Formula, System, Theory, Remark, Result
amorphous Ga-Zn-O with Ga:Zn = 1:2, "Zn atom (bonded to 4 O; 3.80 Å from the defect) at an O vacancy (charge +2; the missing O was bonded to 1 Ga and 2 Zn; nearest metals Zn at 2.0 Å, Ga at 2.0 Å, Zn at 2.2 Å, Ga at 3.2 Å and Zn at 3.2 Å)", r2SCAN, such values missed their lab check; a learned potential made the glass; includes a lasting rearrangement of the glass, QCC C_Q for Zn-67 31.6 MHz; quadrupolar asymmetry 0.68
amorphous In-Zn-O with In:Zn = 1:2, "O atom (bonded to 1 In and 3 Zn; 2.64 Å from the defect) at two interstitial H from a split H2 (charge 0; as one H on metal and a hydroxyl; the metals nearest to either H are Zn at 1.6 Å, Zn at 2.4 Å, Zn at 2.4 Å, Zn at 2.5 Å and In at 2.6 Å)", LAK on r2SCAN geometries, such values missed their lab check; a learned potential made the glass, ¹⁷O C_Q -2.03 MHz